Simulation summary

DFT (r2SCAN) gives KCuZrSe3 (Cmcm) a net magnetic moment of 0.0 μB per atom.
DFT-LDA gives Ta3Ir4Ga (C2/m) a formation energy of -0.5 eV per atom.
r²SCAN+U predicts that cubic pyrochlore Ca2Os2O7 has a largest atomic moment of 1.33 μB, a magnetisation of 0.00 T and a lead of parallel spins over the best other order of -154 meV per magnetic atom.
DFT (r2SCAN) predicts that ZrGeTe (P4/nmm) has a bulk modulus of 39 GPa.
DFT (r2SCAN) gives Ba13Ta16O48 (P4/mmm) a volume of 14 Å³ per atom.
DFT (r2SCAN) gives the (001) surface of Mn4Al5Bi (P4/nmm) a surface energy of 0.1 J/m².
HSE06+D3 predicts that ordered Cd0.5Zn0.5Te (Pna2_1) has a calculated least direct gap of 2.04 eV, a calculated band gap with spin-orbit coupling of 1.73 eV, a density of 5.92 g/cm³ and an energy above competing phases of 8 meV/atom.
r²SCAN+rVV10 gives ZnSn2Se5 (P-1) a net magnetic moment of 0.0 μB per atom.